DFT results

N DB with two Si back bonds near the Si$_3$N$_4$/Al$_{0.25}$Ga$_{0.75}$N interfaces on the polar faces, 1.8 Å into the amorphous Si3N4 from interface 2, the N face, (000-1), of Al0.25Ga0.75N against Si3N4, total charge 0, reaction: among the atoms of N• + H2, a step that breaks N-H and N-H and forms N-Si, N-H and Si-H; HISS (remark: one path at one site in one model; a more direct path may be much lower; the dangling bond's spin starts on another atom; more than one step, with one saddle converged; not checked against measurements); E$_a$ (forward): 2.44 eV
a regular Ga-O bond near the interface of amorphous Al2O3 on amorphous InGa3Zn2O8, 0.9 Å into the amorphous InGa3Zn2O8 from interface 2, total charge 0, reaction: Ga-O + H2 → Ga-H + H-O; HISS (remark: one path at one site in one model; not checked against measurements); E$_a$ (forward): 1.05 eV; reverse barrier: 0.44 eV; ΔE = E$_{final}$ − E$_{initial}$: 0.61 eV
Si dangling bond back-bonded to two Si and one O near the Al$_2$O$_3$/Si(001) interface, 0.6 Å into the Si from interface 2, the lower (001) face of Si against Al2O3, total charge 0, reaction: Si• + H2 → Si-H + H; r2SCAN (remark: one path at one site in one model; the released atom ends up bonded, not free; the same calculation in HSE06 missed its lab check); E$_a$ (forward): 0.89 eV
near-interface oxygen vacancy in a-HfO$_2$/a-In$_2$O$_3$, 0.0 Å into the amorphous HfO2 from interface 1, total charge +2, reaction: H in the O vacancy + H on a nearby anion → the vacancy + H2; r2SCAN (remark: one path at one site in one model; an end point may not be fully relaxed; may include a change elsewhere in the stack; the start differs between HSE06 and r2SCAN; not checked against measurements); E$_a$ (forward): 0.74 eV; ΔE = E$_{final}$ − E$_{initial}$: 0.52 eV
dangling bond of O3≡Si• type near the SiO$_2$/Si$_{0.75}$Ge$_{0.25}$(110) interface (Si$_{0.75}$Ge$_{0.25}$ strained to Si), 4.3 Å into the amorphous SiO2 from interface 2, total charge 0, reaction: Si• + HF → Si-F + H; r2SCAN (remark: one path at one site in one model; not checked against measurements); E$_a$ (forward): 0.72 eV; reverse barrier: 1.68 eV; ΔE = E$_{final}$ − E$_{initial}$: -0.96 eV
a Ga dangling bond (backed by three N) near the interface of HfO2 on GaN(0001), 0.7 Å into the GaN from interface 1, the Ga face, (0001), of GaN against HfO2, total charge 0, reaction: Ga• + H2 → Ga-H + H; RPBE (remark: one path at one site in one model; the released atom ends up bonded, not free; a doubtful saddle; no saddle lies above both ends; not checked against measurements); E$_a$ (forward): 0.98 eV
an O vacancy near the interface of Al2O3 on Ga-terminated GaAs(001), 2.5 Å into the amorphous Al2O3 from interface 1, the upper cation-terminated (001) face of GaAs against Al2O3, total charge +1, reaction: H in the O vacancy → the vacancy + H on a nearby anion; HSE06 (remark: one path at one site in one model; not checked against measurements); E$_a$ (forward): 1.93 eV; reverse barrier: 0.21 eV; ΔE = E$_{final}$ − E$_{initial}$: 1.72 eV
a Si dangling bond (backed by three Si) near the interface of HfO2/SiO2 on Si(001), 0.6 Å into the Si from interface 4, the lower (001) face of Si against SiO2, total charge 0, reaction: Si-H + H2O → Si-OH + H2; HISS (remark: one path at one site in one model; an end point may not be fully relaxed; more than one step, with one saddle converged; the path dips below its start; not checked against measurements); E$_a$ (forward): 1.82 eV
ordinary oxygen site in the vicinity of the interface of amorphous HfO$_2$ on amorphous In$_3$GaZn$_2$O$_8$, 6.6 Å into the amorphous In3GaZn2O8 from interface 2, total charge +1, reaction: O-H → H on another O, sought towards the channel's middle; HSE06 (remark: one path at one site in one model; may include a change elsewhere in the stack; not checked against measurements); E$_a$ (forward): 1.47 eV; reverse barrier: 1.51 eV; ΔE = E$_{final}$ − E$_{initial}$: -0.04 eV
V_O near the Si$_4$O$_5$N$_2$/Si(001) interface, 0.3 Å into the amorphous Si4O5N2 from interface 1, total charge +1, reaction: Si-H-Si → Si-Si + H on a nearby anion; HISS (remark: one path at one site in one model; an end point may not be fully relaxed; more than one step, with one saddle converged; the path dips below its start; not checked against measurements); E$_a$ (forward): 1.91 eV
an O vacancy near the interface of Al2O3 on As-terminated In0.5Ga0.5As(001), 1.0 Å into the amorphous Al2O3 from interface 1, the upper As-terminated (001) face of In0.5Ga0.5As against Al2O3, total charge 0, reaction: the O vacancy + H2 → 2 H on its cations; HSE06 (remark: one path at one site in one model; not checked against measurements); E$_a$ (forward): 0.63 eV
ordinary oxygen site in the vicinity of the interface of amorphous Al$_2$O$_3$ on amorphous InGaZnO$_4$, 6.4 Å into the amorphous InGaZnO4 from interface 1, total charge +1, reaction: among the atoms of O-H, a step that breaks In-O, Zn-O and O-H and forms Zn-O and O-H; HISS (remark: one path at one site in one model; a more direct path may be much lower; not checked against measurements); E$_a$ (forward): 0.68 eV; reverse barrier: 0.40 eV
Si dangling bond with two C back-bonds and one N back-bond near the nitridated SiO$_2$/4H-SiC(11$\bar{2}$0) interface, 0.6 Å into the 4H-SiC from interface 1, total charge 0, reaction: Si-F + H2O → Si-OH + HF; r2SCAN+rVV10 (remark: one path at one site in one model; an end point may not be fully relaxed; the reactants have a lower arrangement; not checked against measurements); E$_a$ (forward): 1.12 eV; ΔE = E$_{final}$ − E$_{initial}$: 0.71 eV
an O vacancy near the interface of amorphous Al2O3 on ZnO(11-20), 0.5 Å into the ZnO from interface 1, total charge +1, reaction: H in the O vacancy → the vacancy + H on a nearby anion; HISS (remark: one path at one site in one model; not checked against measurements); E$_a$ (forward): 2.02 eV; reverse barrier: 0.81 eV; ΔE = E$_{final}$ − E$_{initial}$: 1.20 eV
regular O atom near the interface of amorphous SiO2 on β-Ga2O3(-201), 1.3 Å into the amorphous SiO2 from interface 2, total charge +1, reaction: among the atoms of O-H, a step that breaks Ga-O, Ga-O and O-H and forms O-H; HISS (remark: one path at one site in one model; a more direct path may be much lower; not checked against measurements); E$_a$ (forward): 0.79 eV
a regular O atom near the interface of amorphous HfO2 on amorphous InGaZn4O7, 0.6 Å into the amorphous InGaZn4O7 from interface 1, total charge +1, reaction: O-H → H on another O, sought towards the channel's middle; r2SCAN (remark: one path at one site in one model; not checked against measurements); E$_a$ (forward): 0.09 eV; reverse barrier: 0.14 eV; ΔE = E$_{final}$ − E$_{initial}$: -0.05 eV